Computed values

Compound, Space group, Case, Method, Remark, S at carrier concentration 1e+18 cm⁻³ and T = 600 K [μV K⁻¹], S at carrier concentration 1e+19 cm⁻³ and T = 600 K [μV K⁻¹], S at carrier concentration 1e+20 cm⁻³ and T = 600 K [μV K⁻¹], S at carrier concentration 1e+21 cm⁻³ and T = 600 K [μV K⁻¹]
trigonal Sr-Ca-Bi compound Sr₂CaBi₂, "P3̄m1, No. 164", conduction-band electrons, r2SCAN + SOC, "The undoped crystal's own electrons and holes change the coefficient by 10 μV/K or more up to 10¹⁸ per cm³ at 600 K and up to 10¹⁹ at 900 K, and the second set's often at heavier doping and lower temperature too. Those values hang on the gap, and on giving electrons and holes the same relaxation time. r2SCAN usually makes a gap too narrow. HSE06 gives these bands a gap of 0.32 eV", -373, -249, -139, -54